First-principles data

According to r2SCAN, an O atom (neighbours Ga at 1.83 Å (which has 4 O), Zn at 1.91 Å (3 O), Zn at 1.91 Å (4 O); 2.93 Å from the defect) at an O vacancy holding two H (charge +1; as two H on metals; the missing O was bonded to 1 Ga and 2 Zn; nearest metals Zn at 1.8 Å, Ga at 2.2 Å, Zn at 2.5 Å, Zn at 3.3 Å and Ga at 3.7 Å) in InGaZnO4 (amorphous, low density, 5.53 g/cm³) (remark: a learned potential made the glass; the structure isn't a minimum in HSE06; this form is never the stable one in HSE06) has a ¹⁷O Fermi contact term of -8.9 MHz, a principal ¹⁷O hyperfine coupling constant of smallest magnitude of 3.9 MHz, a principal ¹⁷O HFCC (middle in magnitude) of 4.2 MHz and a principal ¹⁷O hyperfine coupling constant of largest magnitude of -34.6 MHz.